{"compound": "calcium lead sulfide (CaPbS2)", "space_group": "R-3m", "method": "DFT-HSE06", "calculated band gap [eV]": 2.40}